First-principles data

trigonal Cu2Ni [P-3m1], neutral interstitial boron atom, Cu-rich environment, 27 atoms per supercell by PET-OMat-S (machine-learned potential) => formation energy E_f 0.58 eV
Pb8Se3Te5 [P-4m2], neutral Te interstitial, 32-atom cell, from the pure elements by r2SCAN+rVV10 => formation energy E_f 1.84 eV
orthorhombic NbScB3 [Cmcm], neutral boron-site vacancy (site 1 of 3), pure-element reservoirs, 50-atom supercell by PBEsol => formation energy E_f 3.32 eV
orthorhombic RhWNb14 [Cmmm], neutral niobium-site vacancy (site 4 of 6), pure-element reservoirs, 32-atom supercell by r2SCAN => formation energy E_f 3.43 eV
ScInN2 [P1], neutral Sc interstitial, 24-atom cell, from the pure elements by HSE06 (remark: doubtful: it includes the strain energy of another functional's geometry) => formation energy E_f 2.53 eV
cubic Ir2Gd2O7 [Fd-3m], neutral iridium-site vacancy, pure-element reservoirs, 44-atom supercell by MACE-MPA-0 (machine-learned potential) => formation energy E_f 3.26 eV
tetragonal PtCo2 [I4/mmm], neutral cobalt-site vacancy, Pt-rich environment, 27 atoms per supercell by r2SCAN (remark: doubtful: it includes the strain energy of another functional's geometry) => formation energy E_f 1.10 eV
monoclinic AlIn3Sb4 [C2], neutral aluminum on the antimony site (next to 2 Al and 2 In), pure-element reservoirs, 48-atom supercell by r2SCAN (remark: doubtful) => formation energy E_f 2.13 eV
KMgAgS2 [P2/c], neutral Xe interstitial, 40-atom cell, from the pure elements by r2SCAN+D3(BJ) => formation energy E_f 2.00 eV
hexagonal Mo6BaTe6 [P-6], neutral tellurium-site vacancy (site 1 of 2), pure-element reservoirs, 26-atom supercell by LDA (remark: doubtful: it includes the strain energy of another functional's geometry) => formation energy E_f 2.67 eV
trigonal Al4Ga2N3As3 [P3m1], neutral nitrogen-site vacancy (next to 4 Al), pure-element reservoirs, 36-atom supercell by r2SCAN => formation energy E_f 3.69 eV
tetragonal CuPt4Ca2Si3 [P-4m2], neutral copper on the silicon site (4-fold site), pure-element reservoirs, 30-atom supercell by r2SCAN+SOC (remark: doubtful: it includes the strain energy of another functional's geometry) => formation energy E_f 1.05 eV
Ga6AlAs7 [R3], neutral As vacancy (site 1 of 3), 42-atom cell, from the pure elements by HSE06 (remark: doubtful: it includes the strain energy of another functional's geometry) => formation energy E_f 4.14 eV
tetragonal CuRh [P4/nmm], neutral copper on the rhodium site, Rh-rich environment, 32 atoms per supercell by HSE06 (remark: doubtful: it includes the strain energy of another functional's geometry) => formation energy E_f 0.13 eV
hexagonal MoZnN2 [P63mc], neutral zinc on the molybdenum site, pure-element reservoirs, 32-atom supercell by r2SCAN-L (remark: doubtful: it includes the strain energy of another functional's geometry) => formation energy E_f 5.42 eV
hexagonal CuLuO2 [P63/mmc], neutral interstitial helium atom, pure-element reservoirs, 32-atom supercell by r2SCAN+D3(BJ)-ATM => formation energy E_f 0.66 eV